At the r²SCAN on HSE06 geometries level, the Sc-B pair (Sc_Al–B_Al) in w-aluminum nitride (charge -1, spin 1/2, about C1 symmetry, nucleus: Al with 4 N at 1.90 to 1.94 Å, 2.84 Å from the atom with the most spin) (remark: the isotropic part lacks core polarization) shows an isotropic component of the aluminum-27 hyperfine interaction of 25.3 MHz and a b(²⁷Al) = (A∥ − A_iso)/2 of 7.98 MHz.
According to HSE06 on r²SCAN geometries, an O atom (bonded to 3 In and 1 Zn; 2.68 Å from the defect) (the lower in coupling of 2 such) at an O vacancy holding two H (charge 0; as two H on metals; the missing O was bonded to 4 In; nearest metals In at 1.9 Å, In at 2.1 Å, In at 2.4 Å, In at 2.6 Å and In at 3.4 Å) in amorphous InZnO_x (In/Zn = 2/1) (remark: such values missed their lab check; a learned potential made the glass; the sign means little, as η is near 1) has a C_Q (e²qQ/h) of ¹⁷O of -2.80 MHz.
According to HSE06 on r²SCAN geometries, an H atom (of a hydroxyl; nearest O at 0.974 and 2.22 Å; its O has Ga at 1.87 Å (which has 4 O), Zn at 2.08 Å (4 O), Zn at 2.20 Å (4 O)) at interstitial H (charge +1; as a hydroxyl; nearest metals Zn at 2.5 Å, Ga at 2.5 Å, Zn at 2.6 Å, Zn at 2.9 Å and Zn at 3.1 Å) in amorphous GaZnO_x (Ga/Zn = 1/2) (remark: such values missed their lab check, which had only other elements; a learned potential made the glass) has an electric quadrupole coupling constant C_Q of the ²H nucleus of 0.276 MHz and an EFG tensor asymmetry of 0.01.
According to r²SCAN ΔSCF, the Zn-Ge pair (Zn_Ga–Ge_Ga) in wurtzite gallium(III) nitride (P6_3mc) (charge 0, atom: N with 1 Ge at 1.85 Å, 2 Ga at 1.95 to 1.96 Å and 1 Zn at 2.07 Å, 1.8 Å from the defect) (remark: such values missed their lab check) has a N 1s core-level binding energy shift from the defect-free crystal of 0.13 eV, an initial-state component of the nitrogen 1s XPS chemical shift, referenced to the defect-free host of 0.12 eV and a ΔEB(N 1s) due to final-state effects (vs. the pristine host) of 0.01 eV.
At the HSE06 on r²SCAN geometries level, an O atom (of a hydroxyl; neighbours Ga at 2.08 Å (which has 5 O), Ga at 2.12 Å (5 O), In at 2.28 Å (3 O); H at 0.974 Å; 0.97 Å from the defect) at interstitial H (charge -1; as a hydroxyl; nearest metals Ga at 2.4 Å, Ga at 2.5 Å, In at 2.5 Å, Ga at 3.3 Å and Ga at 3.5 Å) in amorphous mixed oxide of indium, gallium and zinc in the atomic proportions 1:4:1 (remark: such values missed their lab check; a learned potential made the glass; the structure isn't a minimum in HSE06; metals trap two of the electrons, and in HSE06 such forms are almost never as stable as charge +1; includes a lasting rearrangement of the glass) shows a C_Q (e²qQ/h) of ¹⁷O of -6.46 MHz and an EFG tensor asymmetry of 0.15.
At the HSE06 ΔSCF on r²SCAN geometries level, an In atom (neighbours O at 2.09, 2.10, 2.12, 2.20 and 2.25 Å; nearest metal Zn at 3.11 Å) in amorphous mixed oxide of indium, gallium and zinc in the atomic proportions 2:1:3 (pristine, quenched model 6) (remark: not checked against measurements; a learned potential made the glass) shows an indium 3d core-level binding energy minus its mean value in the film without defects of 0.25 eV.
According to rev-vdW-DF2, a bilayer of HfSSe (Se-Hf-S from the bottom) on HfSe2 in AbC BaC stacking (sites labeled bottom to top, uppercase for anions and lowercase for cations, strained to the same lattice parameter) (remark: not checked against measurements) has an energy of the valence band top measured from the vacuum level above of -5.623 eV and a CB edge position vs. top vacuum level of -5.246 eV.
At the r²SCAN on r²SCAN+rVV10 geometries level, a Cl atom (in Cl4Si2; bonded to Si; one of 4 alike) of reacted Si2Cl6 (split into Cl4Si2 (on O) and 2 × Cl (on Hf)) on bare monoclinic HfO2(001) (coverage 0.95 per nm²) (remark: the surface is metastable, as it has a lower form; other products may be lower) shows a Cl Bader charge (ground state) of -0.74 e, a Bader charge on core-ionised Cl, counting the hole's positive charge of 0.03 e, an increase in the adsorbate's Bader electron population with the core hole (an overestimate of the charge transfer) of 0.18 and a full span of initial-state Cl 2p3/2 XPS shifts within the set of like atoms (highest − lowest) of 0.34 eV.
According to DD-RSH-CAM, Na substituting for Ga in indium gallium zinc oxide (R3m) has an emission linewidth at 300 K for electron capture by the 0 charge state of 0.65 eV.
According to r2SCAN, an O atom (bonded to 3 In; 2.68 Å from the defect) at an O vacancy (charge +2; the missing O was bonded to 2 In and 2 Zn; nearest metals In at 2.1 Å, Zn at 2.4 Å, In at 2.6 Å, Zn at 2.8 Å and Zn at 2.8 Å) in amorphous mixed oxide of indium, gallium and zinc in the atomic proportions 5:1:3 (remark: such values missed their lab check; a learned potential made the glass; includes a lasting rearrangement of the glass) has a C_Q (e²qQ/h) of ¹⁷O of 4.73 MHz and an EFG tensor asymmetry of 0.17.
At the optB88-vdW//rev-vdW-DF2 level, NH3 on NH-precovered Mo(321) (14.4 NH/nm²) (surface cell area 1.11 nm²) (remark: the same calculation in rev-vdW-DF2 missed its lab check on clean surfaces; the search may have missed a lower arrangement of the layer) shows an Ead (negative = bound) of -0.73 eV and a change in adsorption energy relative to the clean surface (positive = weaker binding) of 0.46 eV.
At the PBEsol ΔSCF on r²SCAN+rVV10 geometries level, an Al atom (in C4H10AlO; bonded to O and C, and to Ge of the surface) of reacted AlMe2(OiPr) (split into C4H10AlO (on Ge and Si) and CH3 (on Si)) on clean Si0.5Ge0.5(100)-p(2×2) with buckled dimers (adsorbed at a surface density of 0.82 × 10¹⁴ per cm²) (remark: not checked against measurements; one random arrangement of the alloy; other products may be lower) shows an Al 2p3/2 XPS chemical shift with respect to Al bound to O and 2 C in gas-phase dimethylaluminium isopropoxide of -0.46 eV.
According to RPBE, diffusion of the pair of substitutional Cu and a vacancy on Ti sites along the Σ5 (210)[001] symmetric tilt grain boundary in rock-salt TiN (remark: not checked against measurements; may depend on the cell's width) has a diffusion barrier along [1-20] of 3.11 eV, a minimum migration barrier over directions, relative to the bulk value of -0.06 eV and a migration barrier in the easiest direction minus the bulk's, plus the segregation energy of -1.23 eV.
According to ωB97M-V/SMD//B3LYP-D4, Ti–O bond cleavage in Ti(OH)3-OTi(OH)3 (a cluster model of TiO2) by HF in aqueous solution (6 additional explicit water molecules, 1 M etchant, pathway in which the metal first binds the incoming group) (remark: this method missed its lab check; includes the metal's uptake of water; the metal may hold too few waters; forms with a further bridge, which can be much lower, were left out) has a ΔGRC relative to isolated reactants (T = 25 °C) of -25.6 kJ/mol, a ΔG‡(TS1) vs. separated reactants (Ti–F formation, 25 °C) of 4.1 kJ/mol, a free energy at 25 °C of the intermediate with the bond unbroken and a new non-aqua ligand on the metal centre, relative to the isolated reactants of -51.4 kJ/mol, a Gibbs energy of the Ti–O cleavage transition state (TS2) at 25 °C measured from the reactants at infinite separation of -12.8 kJ/mol and a free energy of the product complex with respect to the isolated reactants at 25 °C of -17.7 kJ/mol.
According to HISS, near-interfacial O_i defect in an a-Al2O3/a-SiO2 stack (0.9 Å from interface 2 on the amorphous Al2O3 side, Fermi level at the a-Al2O3 VBM, O2 molecules as reference, 4 Al neighbours (q = +2), 4 Al neighbours (q = -2)) (remark: one site in one model; the defect moves or rebonds away from this site; not converged with the cell's size; not checked against measurements) has a formation energy for a defect charge of +1 of 0.41 eV.
At the RPBE on r²SCAN geometries level, Al migration by the interstitial mechanism in Mo3Si (Pm-3n) (remark: not checked against measurements; a lower path may be missing) shows a migration energy for three-dimensional diffusion of 1.44 eV, a dissolution energy of Al at the rate-limiting saddle point (reference: bulk aluminum) of 6.97 eV and an Em for the direct interstitial mechanism, solute never residing on a host site of 1.37 eV.
At the r2SCAN level, rhodium silicide (P2_13) (B20 structure, loaded in tension along [111] under uniaxial stress) shows a true stress in tension at 1% strain of 2.62 GPa, a true stress in tension at 2.5% strain of 6.23 GPa, a true stress in tension at 5% strain of 11.4 GPa, a true stress in tension at 7.5% strain of 15.3 GPa, a true stress in tension at 10% strain of 18.1 GPa and a true stress in tension at 12.5% strain of 19.3 GPa.
According to r2SCAN, the C-C pair (C_S–C_S) in 2H-tungsten disulphide (2H polytype, at the measured lattice, charge -1, D3h symmetry, local vibrational mode: the 2nd highest of 5, shared by the defect's C and C, 2-fold degenerate) has a harmonic wavenumber ν̃ of 690 cm^-1, an ω_harm (reduced displacement set for functional comparison) of 692 cm^-1 and a harmonic wavenumber for ¹²C → ¹³C isotopic substitution at both C sites of the defect of 663 cm^-1.
According to r2SCAN, a free-standing 0.8 nm thick (110) film of TiSi2 (Cmcm) (14 atomic layers, both faces Si-terminated and cut 0.40 Å above the next Si layer, 300 K, current along [1-10]) (remark: not checked against measurements) has a ballistic conductance per width G/W at -0.2 eV relative to the Fermi level of 3.08 G₀/nm, a ballistic conductance per width G/W at -0.1 eV relative to the Fermi level of 3.50 G₀/nm, a ballistic conductance per width G/W at +0.1 eV relative to the Fermi level of 3.24 G₀/nm and a ballistic conductance per width G/W at +0.2 eV relative to the Fermi level of 2.45 G₀/nm.
At the HSE06 level, the Cu-Ge pair (Cu_i–Ge_Si) in silicon-I (spin-polarized, total moment 0 μB at charge state +1 and 1 μB at charge state 0) (remark: depends on the cell's size; such barriers missed their lab check, and real ones can be far lower) shows an activation barrier for capture of an electron at charge +1, Marcus model of 0.21 eV.
According to rev-vdW-DF2, the reaction N2H4* → NH2NH* + H* on Ir(211) precovered with 1.6 acac per nm² (1.82 nm² cell, acac: acetylacetonate) (remark: this method missed its lab check on clean surfaces' barriers; the layer has a lower arrangement that the search missed; the layer rearranges into a lower form than its reference; the search may have missed a lower arrangement of the layer; any barrier to entering the layer is left out) has an apparent activation barrier, referenced to the gas-phase reactant of -1.36 eV.
At the r²SCAN+rVV10//rev-vdW-DF2 level, solid Cr(C7H5F3)(C7H5N) (C7H5F3 has SMILES FC(F)(F)c1ccccc1, C7H5N has SMILES N#Cc1ccccc1) (P21/c molecular crystal with 4 formula units in the primitive unit cell) (remark: the same calculation in rev-vdW-DF2 missed its lab check on differences between like compounds; melting and decomposition are ignored) shows a vapour pressure at 25 °C expressed as log₁₀(p/Pa) of -4.5, a vapour pressure at 75 °C expressed as log₁₀(p/Pa) of -1.6, a vapour pressure at 125 °C expressed as log₁₀(p/Pa) of 0.6, a vapour pressure at 175 °C expressed as log₁₀(p/Pa) of 2.3 and a sublimation temperature T_sub at a vapour pressure of 1 mmHg of 441 K.
According to HSE06 on r²SCAN geometries, B-doped 3C-SiC (F-43m, 7.6×10²⁰ cm⁻³, 1.56% of Si sites substituted) (periodic dopants in the neutral charge state, lattice vectors of the r2SCAN-relaxed undoped host, spin-orbit effects omitted) (remark: not checked against measurements) has a Fermi energy measured down from the top of the valence band in the dopant-free host with as many holes and a uniform neutralizing background of 0.107 eV.
At the rev-vdW-DF2 level, cyclo[CCHCHCHCH] adsorbed on Al-terminated γ-TiAl(110) precovered with 15.3 Al per nm² (surface cell area 1.37 nm²) shows a minimum bond length from adsorbed-species carbon to surface aluminum of 2.00 Å, a maximum C-C bond length within the adsorbate of 1.44 Å and a carbon–hydrogen bond length in the adsorbate of 1.09 Å.
At the rev-vdW-DF2//r²SCAN+rVV10 level, the removal of one surface atom as SnBr4(g) on initially bare rutile SnO2(110), after adsorbing 4.7 HBr per nm² (1.29 nm² cell) (remark: not checked against measurements; an upper bound; sensitive to the slab's thickness) shows an E_removal (easiest site found, any ligands from the surface) of 4.59 eV.
At the transition-state theory on r²SCAN+rVV10 with PBEsol's prefactor level, a single Na adatom on the Rh(111) surface (remark: this method missed its lab check on barriers; the slab's magnetism may be an artefact; only a scale, as the barrier is under 3 kT) shows a jump rate per path along the easiest diffusion direction at 25 °C of 6.7e+11 s⁻¹, a jump rate per path along the easiest diffusion direction at 100 °C of 7.4e+11 s⁻¹, a jump rate per path along the easiest diffusion direction at 250 °C of 8.3e+11 s⁻¹ and a jump rate per path along the easiest diffusion direction at 400 °C of 8.8e+11 s⁻¹.
At the HSE06 level, the H-Hf pair (H_i–Hf_Al) in α-aluminium oxide (charge -1, spin 1/2, about C1 symmetry, nucleus: Al with 6 O at 1.83 to 2.00 Å, 2.89 Å from the atom with the most spin) (remark: the isotropic part lacks core polarization) shows an isotropic component of the aluminum-27 hyperfine interaction of 17.5 MHz and a b(²⁷Al) = (A∥ − A_iso)/2 of 0.50 MHz.
At the ωB97M-V/SMD//B3LYP-D4 level, the aqueous cleavage of the Zr-O bond of ZrF3-OSi(OH)3 (a cluster model of a silicate of Zr) by HF2⁻ (3 further explicit waters, etchant at 1 mol/L, a path on which the metal first binds the new group) (remark: this method missed its lab check; in ωB97M-V/SMD it lies below a neighboring minimum, so is no barrier from that side; includes the metal's uptake of water; the metal may hold too few waters; forms with a further bridge, which can be much lower, were left out) shows a free energy of the H-transfer transition state TS3 relative to the isolated reactants at 25 °C of -124.4 kJ/mol.
At the rev-vdW-DF2//r²SCAN+rVV10 level, HNMe2 adsorbed on fluorinated anatase TiO2(001), with 4.7 terminal F per nm² (coverage 0.78 per nm², intact) (remark: not checked against measurements; the real surface's reconstruction is left out) shows an energy of adsorption, negative when adsorption is favorable of -1.38 eV.
At the PBEsol level, a single Ta adatom on one-layer MoSe2 (unreacted on the surface) (remark: the same calculation in r2SCAN+rVV10 missed its lab check; rests on an intact structure that is metastable against reacting with the surface) shows an Eb = E_slab + E_atom − E_slab+atom of 2.84 eV.
At the r2SCAN level, the Sr-Cl pair (Sr_Zr–Cl_O) in monoclinic zirconium oxide (P2_1/c) (q = +3, 3-fold coordinated O site, host O–Zr bond lengths 2.05–2.16 Å) (remark: such values missed their lab check, which had only other elements) shows a ΔEB(Zr 3d) w.r.t. perfect bulk (initial-state approx., 1 atom, 2.7 Å from defect center) of 0.60 eV, a ΔEB(Zr 3d) w.r.t. perfect bulk (initial-state approx., 1 atom, 3.4 Å from defect center) of 0.63 eV, a ΔEB(Zr 3d) w.r.t. perfect bulk (initial-state approx., 1 atom, 3.5 Å from defect center) of 0.56 eV and a ΔEB(Zr 3d) w.r.t. perfect bulk (initial-state approx., 1 atom, 3.8 Å from defect center) of 0.62 eV.
At the r²SCAN+rVV10//rev-vdW-DF2 level, CH2CH2NCH2(ads) → C2H4(ads) + CH2N(ads) on Ni2Al3(10-11) with Al termination (remark: the same calculation in rev-vdW-DF2 missed its lab check) shows an activation barrier relative to the adsorbed reactant of 1.02 eV.